DFT results

Q: What does LAK give for B2NAs in I-42d (remark: doubtful: it includes the strain energy of another functional's geometry)?
A: The formation energy from the elements is -0.1 eV atom⁻¹.

Q: What does HSE06 give for strontium bismuth oxide (SrBi2O6) in P-31m (remark: doubtful: it includes the strain energy of another functional's geometry)?
A: The formation energy from the elements is -1.3 eV atom⁻¹.